[PBEsol] W diffusion along the coincidence interface of Ru(0001) with Ti(0001), matched at 16:13 surface cells, rotated by 13.9°, Ti strained by 2.2% and 2.2% (remark: the same calculation in r2SCAN missed its lab check; an idealized interface; metastable, as the host can rebuild around the defect): W–V pair migration energy along [2-1-10] (Ru sites) = 1.89 eV, W–V pair migration energy along [01-10] (Ru sites) = 1.89 eV, E_m^[2-1-10] (W interstitial/interstitialcy) = 2.93 eV, E_m^[01-10] (W interstitial/interstitialcy) = 2.93 eV
[r2SCAN] W diffusion along the Σ7 (21-30)[0001] symmetric tilt grain boundary in hcp Ru (remark: this method missed its lab check): W–V pair migration energy along [0001] (Ru sites) = 1.49 eV, W–V pair migration energy along [4-510] (Ru sites) = 2.48 eV, E_m^[0001] (W interstitial/interstitialcy) = 1.38 eV